| Compound | Space group | Case | Functional | Remark | Result |
|---|---|---|---|---|---|
| monoclinic hafnia | P2₁/c | substitutional bismuth impurity at the hafnium site, net spin 1 μB at charge 0 and 0 μB at charge -1 | r²SCAN | one charge is never the lowest (negative U); such values missed their lab check | emission linewidth at 0 K for electron capture by the 0 charge state 0.55 eV |
| silicon | - | titanium interstitial, net spin 3 μB at charge +1 and 2 μB at charge 0 | HISS | this level is far from its measurements; such values missed their lab check | luminescence band width at 0 K for capture of a hole by the defect with charge 0 0.08 eV |
| beta-Si3N4 | P63/m | Y on Si's site, net spin 2 μB at charge +1 and 1 μB at charge 0 | DD-r2SCAN | it has rearranged away from the named sites; such values missed their lab check | emission linewidth at 0 K for electron capture by the +1 charge state 0.66 eV |
| 4H-silicon carbide | - | substitutional cadmium impurity at the silicon site, on the hexagonal site of Si, net spin 3 μB at charge +1 and 2 μB at charge 0 | r²SCAN | such values missed their lab check | emission linewidth at 0 K for electron capture by the +1 charge state 0.30 eV |
| gallium(III) nitride | - | substitutional tungsten impurity at the gallium site, net spin 1 μB at charge +2 and 2 μB at charge +1 | HSE06 | such values missed their lab check | emission linewidth at 0 K for electron capture by the +2 charge state 0.44 eV; luminescence band width at 0 K for capture of a hole by the defect with charge +1 0.45 eV |